DFT results

| Compound | Symmetry | Method | Electronic DOS in a window of about ±0.4 eV centered on the Fermi energy [states/eV per atom] |
|---|---|---|---|
| Sc5Si2Sb | Fmmm, #69 | DFT (PBEsol) | 1.217 |